compound & system & theory & remark & ¹¹⁵In NMR quadrupolar coupling parameter C_Q [MHz] \\
\hline
a-InGaZnO$_4$ (low density, 4.75 g/cc) & In atom (bonded to 5 O at 2.09 to 2.22 Å) (the lower in coupling of 2 such), pristine, quenched model 2 & r2SCAN with semicore states & such values missed their lab check, which had only other elements; a learned potential made the glass & -129 \\